According to GGA-PBEsol, ordered Hf0.25Zr0.25Ti0.5O2 (No. 6) has a volume of 18.3 Å³/atom.